DFT results

With PBEsol, we obtain for Tl2PtCl4Br2 [I4/mmm] a computed E_gap of 1.13 eV.

Calculations on Al5P3Sb2 [Imm2] with HSE06 yield a computed E_gap of 0.91 eV.

Calculations on PtCoFe2 [P-6m2] with WC yield a density of states within about 0.4 eV of the Fermi energy of 1.080 states/eV per atom, a spin polarisation in the vicinity of the Fermi level of -54.09 % and a max. atomic spin moment ms of 2.736 μB.

Calculations on the (110) surface of Mg2HfZn3 [P4/mmm] (8.9 Å film) with PBEsol yield a workfunction of 3.89 eV.

Calculations on Ir5MoTi4 [P4/mmm] with PET-OMAD-S (machine-learned potential) yield an elastic stiffness constant C44 of 84.75 GPa, a ν (Hill average) of 0.342, a vL (polycrystal) of 5.027 km/s, a speed of sound (shear waves, polycrystal) of 2.463 km/s and an elastic Debye temperature θD of 337.2 K.

Calculations on the (010) surface of Ba2CaAg2S4 [C2/m] (8.1 Å film) with SOGGA yield a computed E_gap of 1.15 eV.

With HSE06, we obtain for a neutral Ir vacancy (site 2 of 4) in Y3ZrIr8 [Cm] (36-atom cell, from the pure elements) (remark: doubtful: it includes the strain energy of another functional's geometry) a formation energy of 2.46 eV.

Calculations on Ni substituting for Co in RuFeCoGa [F-43m] (1 in 8) with BEEF-vdW yield a density of states within about 0.4 eV of the Fermi energy of 0.704 states/eV per atom, a spin polarisation in the vicinity of the Fermi level of 12.47 %, a total magnetic moment per cell of 35.22 μB and a max. atomic spin moment ms of 2.812 μB.

Calculations on Sn4Ge4Se5Te3 [Pm] with LDA (remark: doubtful: it includes the strain energy of another functional's geometry) yield an E_form of -0.25 eV per atom.

With BEEF-vdW, we obtain for the Co7Nb2(001) surface [C2/m] (thickness t = 17.5 Å) (remark: doubtful: it includes the strain energy of another functional's geometry) a γ_surf of 2.42 J m-2.

Calculations on MgPb2SSe2 [P3m1] with SCAN+rVV10 yield an electron effective mass of 0.26 m₀.

With HSE06, we obtain for TiWNiCu [P4mm] (remark: doubtful) an E_form of 0.09 eV per atom.

Calculations on BiAg5Pd6 [Cmmm] with HSEsol yield a density of states within about 0.4 eV of the Fermi energy of 0.245 states/eV per atom.

Calculations on La2S3 [C2/m] with r2SCAN yield an E_form of -2.42 eV per atom. Measurements on La2S3 (phase not stated) find a formation enthalpy of -289 kcal/mol (298 K).

Calculations on a Se atom occupying a Br lattice site (Se_{Br}) (next to 5 Cs and 1 Rb) in RbCs3Br4 [Cmmm] (1-in-16 replacement) with r2SCAN (remark: doubtful: two programs disagree under PBEsol) yield a max. atomic spin moment ms of 0.856 μB.

With MACE-MPA-0 (machine-learned potential), we obtain for P substituting for Te (next to 1 Cd and 3 Hg) in Cd3HgS2Te2 [R3m] (1 in 8) an energy of substitution of 0.71 eV.

Calculations on a B atom occupying a C lattice site (B_{C}) (site 2 of 5) in Nb9TaC5 [P3m1] (20% B doping) with r²SCAN+SOC yield a density of states within about 0.4 eV of the Fermi energy of 0.461 states/eV per atom.

Calculations on Pd5Ag2 [C2/c] with PBEsol yield a density of states within about 0.4 eV of the Fermi energy of 1.324 states/eV per atom.

With HISS, we obtain for the Ga3In2N3As2(010) surface [Cm] (thickness t = 5.4 Å) a computed E_gap of 1.78 eV.

Calculations on trirutile Ta2ZnO6 with rVV10 yield a computed largest eigenvalue gap in the neighborhood of the Fermi level of 2.883 eV and a computed ε(lowest unoccupied) − ε(highest occupied) of 2.883 eV. In experiments on Ta2ZnO6 (Pbcn), the band gap is 4.36 eV.

Calculations on TiMnF6 [Fm-3m] with WC yield a magnetization M of 0.62 μB/atom.

With HSE06+D3, we obtain for Bi4SeTe5 [P2/m] an optical transition energy (median) of 2.646 eV.

With LDA, we obtain for a neutral Co-on-Ge antisite (Co_{Ge}) (next to 3 Co, 2 Ge and 6 Pd) in CoPdGe [P-62m] (27 atoms per supercell, pure elements as reference) (remark: not the ground state; doubtful: it includes the strain energy of another functional's geometry) a formation energy of 2.02 eV.

Calculations on BaEuH2Cl2 [Imma] with r2SCAN yield a shear modulus (VRH average) of 21.53 GPa, a VRH Young's modulus of 54.44 GPa, a max. Γ phonon freq. (computed cell) of 935.9 cm⁻¹, a max. atomic spin moment ms of 6.825 μB, an enthalpy of mixing ΔH_mix from the P4/nmm end members EuHCl and BaHCl of 21.69 meV/atom and a ν (Hill average) of 0.265.

With vdW-DF, we obtain for the Pt2MnSc(100) surface [I4/mmm] (thickness t = 6.1 Å) a density of states within about 0.2 eV of the Fermi energy of 0.642 states/eV per atom, a spin polarisation in the vicinity of the Fermi level of -22.13 % and a max. atomic spin moment ms of 4.345 μB.

Calculations on a (10-10) slab of In2Sc3Mg (approximately 9 Å thick, {211} in cubic notation, with aluminum replacing the outermost indium) with HSEsol yield a computed E_gap of 0.00 eV.

Calculations on a neutral missing Y atom (V_{Y}) (14-fold site) in Rh5Y4Mg [P4/mmm] (40 atoms per supercell, pure elements as reference) with r2SCAN (remark: doubtful) yield a formation energy of 4.05 eV.

With r2SCAN, we obtain for the Pd3HfSc2Ge3(110) surface [Amm2] (thickness t = 7.3 Å) a density of states within about 0.2 eV of the Fermi energy of 0.562 states/eV per atom.

Calculations on Mo7V2 [P-3m1] with optB88-vdW yield a density of states within about 0.4 eV of the Fermi energy of 0.611 states/eV per atom.

With optPBE-vdW, we obtain for the Ir3Y(100) surface [C2/m] (thickness t = 12.9 Å) a workfunction of 4.57 eV.

With r²SCAN+SOC, we obtain for a neutral N vacancy (next to 3 Hf and 3 Zr) in Hf2Zr2N3 [P-1] (28-atom cell, from the pure elements) (remark: doubtful: it includes the strain energy of another functional's geometry) a formation energy of 3.82 eV.

With DD-RSH-CAM, we obtain for Ca2BaBr6 [P-31m] a computed largest eigenvalue gap in the neighborhood of the Fermi level of 7.685 eV and a computed ε(lowest unoccupied) − ε(highest occupied) of 7.685 eV.